Calculated properties

GaB3As3Bi [P3m1] | PET-OMAD-S (machine-learned potential) | lowest optical phonon frequency at Γ (imaginary shown as negative): 50.89 cm⁻¹
L12 TaRh3 | PET-OMat-S (machine-learned potential) | lowest optical phonon frequency at Γ (imaginary shown as negative): 124.4 cm⁻¹